With RPBE-D3(0) on r²SCAN+rVV10 geometries, we obtain for one HCl molecule on free-standing pristine hexagonal bilayer SiO2 (remark: r2SCAN+rVV10 missed its lab check on the few such cases measured; partly strain, at r2SCAN+rVV10's lattice constant) a ΔE (free gas → permeation TS) of 1.70 eV, a penetration barrier relative to the physisorption minimum of 1.91 eV and an activation energy Ea from the in-pore minimum to the highest point of the crossing path of 1.52 eV.

With harmonic transition-state theory on RPBE//rev-vdW-DF2, we obtain for BO* → B* + O* on Al-terminated Al₃Ta(110) a lg(k_fwd/s⁻¹) at 200 °C of -4.0, a lg(k_fwd/s⁻¹) at 300 °C of -1.1, a lg(k_fwd/s⁻¹) at 400 °C of 0.9 and a log10(k_rev/s⁻¹) at 300 °C, per site at unit coverages of 7.5.

Calculations on the ligand transfer F* + SiCl4 → Cl* + SiFCl3, which hands Cl to a top Ti atom (originally bonded to 4 O and 2 F) on fluorinated anatase TiO2(101), with 10.3 F per nm² (1.16 nm² cell) with r²SCAN+rVV10 (remark: not checked against measurements) yield a binding energy of the reactant on the surface before reaction (negative if bound) of -0.36 eV, an energy of reaction between the separated reactants and the separated products of -0.33 eV, a reaction energy before product desorption, relative to the separated reactants of -0.70 eV and an energy of the desorbed gaseous product relative to its adsorbed state of 0.37 eV.

With RPBE//r²SCAN+rVV10, we obtain for aniline adsorbed on Mo(110) with a (2×1) overlayer of 0.5 ML O in threefold hollow sites (1.12 nm² cell) (remark: not checked against measurements) a molecular ΔE_ads (negative for binding) of 0.07 eV.

Calculations on gaseous TeMe(SiH3)⁺ (doublet, cation of: methyl(silyl)tellurium) with ωB97X-D3(BJ) yield a zero-point energy EZP of 1.689 eV.

Calculations on an O atom (bonded to 2 In and 1 Zn at 1.91 to 2.09 Å) in amorphous In-Ga-Zn oxide (In:Ga:Zn = 5:1:6) (defect-free, quenched sample 2) with HSE06 on r²SCAN geometries (remark: such values missed their lab check; a learned potential made the glass) yield a C_Q(¹⁷O) of 3.89 MHz.

With DFT (r2SCAN), we obtain for a Ga atom (bonded to 4 O; 3.88 Å from the defect) at an O vacancy (charge 0; the missing O was bonded to 3 Ga; nearest metals Ga at 1.5 Å, Ga at 1.6 Å, Ga at 2.2 Å, Ga at 3.5 Å and Ga at 3.9 Å) in amorphous InGaO_x (In/Ga = 1/5) (remark: such values missed their lab check; a learned potential made the glass) a nuclear quadrupole coupling constant C_Q of ⁷¹Ga of 15.7 MHz and an asymmetry parameter η of the electric field gradient tensor of 0.83.

Calculations on wurtzite GaN with Sc on 25% of the cation sites, with the dopants filling adjacent basal planes in turn (stress-free, Ga36Sc12N48 cell) with DFT (LDA) (remark: the same calculation in r2SCAN+rVV10 missed its lab check) yield an εxx^∞ (x ⊥ c) of 6.18 and an electronic contribution-only relative permittivity ε∞,33, 3 ∥ c of 6.14.

Calculations on aqueous-phase Si–N bond breaking by NH₃ in silicon nitride modeled by the Si(NHSiH₃)₂F-NHSiH₃ cluster (3 further explicit waters, etchant at 1 mol/L, associative path) with ωB97M-V/SMD//B3LYP-D4 (remark: this method missed its lab check) yield a reactant-complex free energy at 25 °C, referenced to the free reactants of 27.8 kJ/mol, a Gibbs free energy of the first transition state (Si-O bond formation and H transfer) relative to the separated reactants at 25 °C of 59.5 kJ/mol, a ΔG of the first intermediate (adduct) vs. separated reactants at 25 °C of 24.1 kJ/mol, a ΔG of TS2 vs. separated reactants (H transfer, 25 °C) of 43.1 kJ/mol, a G(INT2, adduct) − G(separated reactants) at 25 °C of 15.4 kJ/mol and a free-energy change at 25 °C on going from the isolated reactants to the third transition state (formation of the Si-N bond) of 74.6 kJ/mol.

With rev-vdW-DF2//r²SCAN+rVV10, we obtain for the removal of one surface atom as IrF4(g) on F adsorbed on clean Ir(111), coverage 23.6 nm⁻² (0.76 nm² cell) (remark: not checked against measurements; a rebuilt layer, which a real surface needn't reach; an upper bound) an energy cost of removal at the easiest site found, with any ligands abstracted from the surface of 0.88 eV.

Calculations on the gas-phase dissociative ionization e⁻ + Ru(allyl)Br(CO) → Ru(allyl)Br + CO⁺ + 2 e⁻ with PBE0-D3(BJ)//ωB97X-D3(BJ) (remark: not checked against measurements) yield a thermodynamic threshold energy at 0 K of 16.09 eV.

With LAK on r²SCAN geometries, we obtain for an O atom (bonded to 2 In and 1 Ga at 1.88 to 2.07 Å) in amorphous In-Ga-Zn oxide (In:Ga:Zn = 1:1:2) (defect-free, quenched sample 3) (remark: such values missed their lab check; a learned potential made the glass) a C_Q(¹⁷O) of 3.85 MHz.

With HSE06 on r²SCAN geometries, we obtain for a Zn atom (neighbours O at 1.88, 1.89 and 1.93 Å; nearest metal Ga at 2.91 Å; 2.44 Å from the defect) at interstitial H (charge +1; as a hydroxyl; nearest metals Ga at 2.4 Å, Zn at 2.4 Å, Zn at 2.4 Å, Zn at 2.7 Å and Zn at 2.9 Å) in amorphous Ga-Zn oxide (Ga:Zn = 1:2) (remark: such values missed their lab check; a learned potential made the glass; includes a lasting rearrangement of the glass) a C_Q (e²qQ/h) of ⁶⁷Zn of 50.9 MHz and an asymmetry parameter η of the electric field gradient tensor of 0.41.

With DFT (LDA), we obtain for Ga,Ta:HfO₂, orthorhombic Pbcn, 12.5% Ga + 12.5% Ta on cation sites (stress-free, one quasi-random Hf24Ga4Ta4O64 cell) (remark: not checked against measurements) an energy referenced to the polar Pca21 structure of 52.8 meV per formula unit.

With PBE0-D3(BJ)/SMD//B3LYP-D4, we obtain for the rupture of the Si–N linkage of the Si(NH₂)₂-NH moiety in a ring-shaped silicon nitride model cluster, Si(NH₂)₂NH(SiH₂NH), by H₃PO₄ in water (3 further explicit waters, etchant at 1 mol/L, an alternative to the lowest path found, direct path with no adduct) (remark: this method missed its lab check; rough, as a constrained structure stands in for a saddle; ωB97M-V's Si-N barriers are far below those from measured etch rates) a Gibbs free energy barrier at 25 °C (largest rise from the reactants or any preceding minimum) of 20.8 kJ/mol.

With LAK, we obtain for lithium copper phosphide (Li₂CuP) [P6₃/mmc] (r2SCAN structure) a resistivity–mean free path product for transport along a, constant-λ approximation of 42.3 ×10⁻¹⁶ Ω m², a product of bulk resistivity and electron mean free path for current along c, with constant mean free path of 141 ×10⁻¹⁶ Ω m² and a resistivity-mean free path product ρλ in the constant-λ approximation (from the orientationally averaged conductivity) of 55.2 ×10⁻¹⁶ Ω m².

Calculations on an O atom (neighbours Zn at 1.98 Å (which has 6 O), In at 2.07 Å (6 O), In at 2.11 Å (6 O)) in amorphous mixed oxide of indium, gallium and zinc in the atomic proportions 5:1:3 (defect-free, quenched sample 1, 1 eV broadening, energy scale calibrated to ZnO's measured peak) with r²SCAN with half a core hole (remark: such values missed their lab check; a learned potential made the glass) yield a position of the 5th of 5 absorption peaks at the O K edge of 541.3 eV.

Calculations on NbIr [P4/mmm] (r2SCAN structure) with LAK + Boltzmann transport with a constant mean free path (remark: the same calculation in r2SCAN missed its lab check; the lattice has imaginary phonons at 295 K in one or more functionals) yield an ordinary RH at 295 K (H ∥ a, low-field limit, negative if electron-like) of 0.925 ×10⁻¹⁰ m³/C, an ordinary Hall resistivity per unit field ρH/B at 295 K for weak B along c (negative for electron-like conduction) of 0.311 ×10⁻¹⁰ m³/C and an ordinary RH at 295 K (low-field limit, directional average, negative if electron-like) of 0.721 ×10⁻¹⁰ m³/C.

With ωB97M-V//ωB97X-D3(BJ), we obtain for gaseous GaMe2(NHMe2) (name: (dimethylamine)dimethylgallium) (remark: not checked against measurements) an electron affinity (adiabatic, anion in loosely held pieces) of 0.59 eV.

With PBEsol on r²SCAN+rVV10 geometries, we obtain for the short-circuited Ru(0001)/Pca2_1-Hf₀.₅Zr₀.₅O₂(001)/Ru(0001) heterostructure (8 cation planes thick, ordered alloy, hcp Ru strained to fit the film, abrupt single-domain model, polarization counted from cubic fluorite) (remark: the same calculation in HSE06 missed its lab check; the electrode is strained by up to 5.9%) a Schottky barrier for electrons ΦBn (P away from the contact) of 1.86 eV, an electron barrier height for polarization directed toward the interface of 2.04 eV, a hole SBH at the interface on the tail side of the polarization vector of 2.19 eV and a hole barrier Φh at the interface with positive bound polarization charge of 2.01 eV.

With scalar-relativistic r²SCAN, we obtain for the isolated neutral Mo–I diatomic system (lowest electronic state found, spin-unrestricted) a Nα − Nβ at R = 0.35 Å of 1, a Nα − Nβ at R = 0.4 Å of 1, a Nα − Nβ at R = 0.45 Å of 3, a Nα − Nβ at R = 0.5 Å of 5, a Nα − Nβ at R = 0.6 Å of 3 and a Nα − Nβ at R = 0.7 Å of 1.

With HSE06 on r²SCAN geometries, we obtain for an O atom (bonded to 1 In, 1 Ga and 2 Zn; to 1 In, 1 Ga and 1 Zn without the defect; 2.94 Å from the defect) at an O vacancy holding one H (charge -1; as H on metal; the missing O was bonded to 2 In and 2 Ga; nearest metals In at 1.5 Å, Zn at 1.7 Å, In at 2.3 Å, Ga at 2.8 Å and Ga at 3.7 Å) in amorphous In-Ga-Zn oxide (In:Ga:Zn = 4:2:3) (remark: such values missed their lab check; a learned potential made the glass; metals trap two of the electrons, and in HSE06 such forms are almost never as stable as charge +1) a C_Q(¹⁷O) of 3.49 MHz.

With PBEsol with a finer k-mesh on r²SCAN+rVV10 geometries, we obtain for the short-circuited W(110)/Pca2_1-Hf₀.₅Zr₀.₅O₂(001)/W(110) heterostructure (8 cation planes thick, ordered alloy, at +2% biaxial strain, bcc W strained to fit the film, abrupt single-domain model, polarization counted from cubic fluorite) (remark: the same calculation in HSE06 missed its lab check) a Schottky barrier for electrons ΦBn (P away from the contact) of 1.28 eV, an electron barrier height for polarization directed toward the interface of 1.60 eV, a hole SBH at the interface on the tail side of the polarization vector of 2.71 eV and a hole barrier Φh at the interface with positive bound polarization charge of 2.39 eV.

With r²SCAN+rVV10, we obtain for H2O2 adsorbed on bare β-Ga2O3(010) (coverage 0.73 per nm², reacted: split into O2 (on Ga) and 2 × H (on O), 2 O-H bonds opened) (remark: the surface is metastable, as it has a lower form; other products may be lower) a reactive adsorption energy relative to the gas-phase molecule (negative = exothermic) of -3.40 eV.

Calculations on WC (tungsten carbide) [P-6m2] (WC-type structure, in tension along [2-1-10], other stresses relaxed) with RPBE yield a Cauchy stress at 30% tensile strain of 59.1 GPa.

Calculations on a 4-layer stack of GaSe in AbbA BccB AbbA BccB stacking (sites lettered from the bottom, anions in capitals) with r²SCAN+rVV10 (remark: not checked against measurements) yield a valence-band maximum (VBM) energy referenced to the upper vacuum level, at a fraction 0.07 of the path from Γ to K of -5.501 eV, a layer-projected weight of the valence band maximum (VBM) on layer 1 from the bottom of 14 %, a layer-projected weight of the valence band maximum (VBM) on layer 2 from the bottom of 36 %, a layer-projected weight of the valence band maximum (VBM) on layer 3 from the bottom of 36 %, a layer-projected weight of the valence band maximum (VBM) on layer 4 from the bottom of 14 % and a zone-center conduction-band minimum (CBM) measured from the upper-surface vacuum level of -3.789 eV.

With DFT (r2SCAN), we obtain for interstitial H next to interstitial O in HfZrO4 [Pc] (polar orthorhombic phase, Hf and Zr in alternate (001) planes, charge +1, at a 3-fold site of O, C1 symmetry, local vibrational mode: the 2nd highest of 4, mainly a stretch of O-O) (remark: its lab check passed, but had no case like this) a harmonic wavenumber shift Δν on substituting ¹⁸O for ¹⁶O at the defect's oxygen site of -24.8 1/cm and a Δω_harm (¹⁶O → ¹⁸O, one O at 1.45 Å from the defect O) of -29.5 1/cm.

Calculations on the reaction O-H* + HfCl4 → O-HfCl3* + HCl at a full inhibitor layer of butanethiol (bound by BuSH + OH* → C4H9S* + H2O; 5.7 per nm²), less one molecule per cell, on OH-covered wurtzite CoO(0001) (5.7 bridging OH/nm²) as a model for the native oxide on Co (1.40 nm² cell, gas at 10 Pa) with transition-state theory on rev-vdW-DF2//r²SCAN+rVV10 (remark: not checked against measurements; from a constrained structure, not a true saddle; the top may be a constrained point on the way into the layer; this method nearly closes the oxide's gap; with estimated vibrations) yield an Arrhenius parameter Ea for the rate constant from the adsorbed state at 250 °C of 1.01 eV, a common logarithm of the forward reaction rate coefficient (per second, from the adsorbed state) at 250 °C of 2.6 and a log10 of the reaction probability at 250 °C of -9.4.

With hybrid DFT (HSE06), we obtain for an O vacancy holding one H in amorphous In-Ga-Zn oxide (In:Ga:Zn = 1:4:1) (mean over sites) (remark: a learned potential made the glass; not checked against measurements) a lowest elementary-step barrier for H leaving a metal to become a hydroxyl, charge +1 of 1.33 eV and an Ea,min of a single metal-to-metal H hop, q = +1 of 2.00 eV.

With DFT (r2SCAN), we obtain for an O atom (of a hydroxyl; neighbours Zn at 2.05 Å (which has 4 O), In at 2.10 Å (5 O), Zn at 2.10 Å (4 O); H at 1.042 Å; 1.04 Å from the defect) at interstitial H (charge +1; as a hydroxyl; nearest metals Zn at 2.5 Å, In at 2.6 Å, Ga at 2.6 Å, Zn at 2.6 Å and Zn at 2.8 Å) in InGaZnO₄ in a low-density amorphous state at 4.75 g/cm³ (remark: not checked against measurements; a learned potential made the glass; includes a lasting rearrangement of the glass; without the cell's charged background, about 0.2 eV higher per unit of positive charge; with the core hole its sign may differ) an initial-state O 1s core-level binding energy shift relative to the O average in the defect-free film of 0.60 eV and an O 1s binding energy shift without final-state effects, relative to the same atom in the absence of the defect of 0.26 eV.

With PBEsol + Landauer transport, we obtain for interstitial C atom at the asymmetric Σ75 interface joining (3 -4 0) and (2 -11 10) faces of fcc Cu grains, 52.2° misorientation (site ranked 10 of 70 from the most stable by a learned potential, 1.04 solute atoms per nm²) (remark: the same calculation in r2SCAN missed its lab check on pure metals' clean boundaries) an impurity-induced excess boundary resistance (resistance × area) of 0.052 fΩ m², a specific resistance (resistance × area) of 0.248 fΩ m², an electron reflection coefficient R (mean) of 22.4 % and a Landauer conductance per unit area of 0.9066 ×10¹⁵ S/m².

With hybrid DFT (HSE06), we obtain for interstitial Mn in Ge (germanium) (with the pure elements as reservoirs) (remark: an unsure finite-size correction; a lower state may be missing; a hybrid suits this metal reservoir poorly; not checked against measurements) a formation energy with the Fermi level at midgap of 1.61 eV, a most stable charge state with the Fermi level at midgap of 2 e, a defect formation energy ΔHD,q (q = +2, EF = EV) of 0.85 eV and a defect formation energy ΔHD,q (q = +1, EF = EV) of 1.32 eV.